DFT results

## 3C-SiC, Cu atom occupying a Si lattice site
r2SCAN with HSE06 band edges results
remark: less sure for a partly filled d or f shell; this method missed its lab check
transition level above valence band (0/-1): 1.59 eV
transition level below conduction band (0/-1): 0.64 eV

## HfZrO4 in Pc, vacancy of Zr, net spin 0 μB at charge -2 and 1 μB at charge -3, in a metastable form at charge -3
HSE results
remark: one charge is never the lowest (negative U)
transition level above valence band (-2/-3): 2.18 eV
transition level below conduction band (-2/-3): 3.44 eV

## cubic CdS in F-43m, interstitial P
r2SCAN with HSE06 band edges results
remark: a lower state may be missing
transition level above valence band (+1/0): 1.32 eV
transition level below conduction band (+1/0): 0.79 eV
transition level above valence band (0/-1): 1.86 eV
transition level below conduction band (0/-1): 0.25 eV

## FeSi-type RuSi in P213, Br on Si's site
HSE results
remark: an unsure finite-size correction; spin-orbit coupling matters here, and is left out; a less sure level; a level near a band edge may be too shallow; this method missed its lab check
transition level above valence band (+1/0): 0.43 eV
transition level below conduction band (+1/0): 0.32 eV

## zinc-blende GaAs in F-43m, Zn on Ga's site
r2SCAN with HSE06 band edges + a hydrogenic model with r2SCAN's band mass results
remark: spin-orbit coupling matters here, and is left out; this method missed its lab check
transition level above valence band (0/-1): 0.03 eV
transition level below conduction band (0/-1): 1.33 eV
experiment: GaAs (F-43m): defect level above the valence band 0.0307 eV (for Zn, acceptor, Ga site); GaAs (zincblende, F-43m): defect level above the valence band 0.031 eV (for Zn, acceptor, Ga site)

## carbon atom replacing selenium in a free-standing 1T-ZrSe2 monolayer
dielectric-dependent range-separated hybrid r2SCAN results
remark: one charge is never the lowest in HSE06 (negative U); such values missed their lab check
transition level above valence band (+2/+1): 0.49 eV
transition level below conduction band (+2/+1): 1.33 eV
transition level relative to the vacuum level (+2/+1): -6.01 eV

## C in Fd-3m, B on C's site next to N on C's site, in its lowest form at each charge
r²SCAN results
transition level above valence band (0/-1): 4.10 eV
pressure coefficient of the transition level's height above the valence band (0/-1): 13 meV/GPa
pressure coefficient of the transition level's depth below the conduction band (0/-1): -7 meV/GPa

## Mo-substitutional Au in freestanding ML 2H-MoSe2
rev-vdW-DF2 results
remark: such values missed their lab check
transition level above valence band (+2/+1): -0.60 eV
transition level below conduction band (+2/+1): 2.09 eV
transition level relative to the vacuum level (+2/+1): -6.13 eV
transition level above valence band (+1/0): 0.30 eV
transition level below conduction band (+1/0): 1.20 eV
transition level relative to the vacuum level (+1/0): -5.24 eV